Computed values

MgCd2STe2 [No. 44], (100) biaxial strain, ε = +2% / PBE / a: 4.416 Å / lattice parameter b: 4.603 Å / lattice parameter c: 19.09 Å / mass density: 4.590 g/cc / ⟨d_NN⟩: 2.709 Å / minimum first-shell distance around Mg: 2.532 Å
HgZn2SeTe2 [No. 156] / PET-OMat-S (machine-learned potential) / lowest Γ-point phonon frequency excluding acoustic modes (imaginary reported as negative): 12.60 1/cm